formula & symmetry & system & theory & E$_{sol}$(Cu) [eV] & solution enthalpy ΔH$_{sol}$ of Cu at the solid solubility limit [eV] & Cu solute misfit volume ΔV [Å^3] & change in heat of solution ΔH$_{sol}$ on going from the elemental reference to saturation [eV] \\
\hline
MnFe$_{2}$Co$_{3}$ & P4/mmm & copper dissolved at low concentration & r2SCAN & 0.72 & 0.72 & 4.4 & 0.00 \\
θ-tantalum nitride & P$\bar{6}$m2 & copper dissolved at low concentration & r2SCAN & 2.68 & 2.68 & -1.8 & 0.00 \\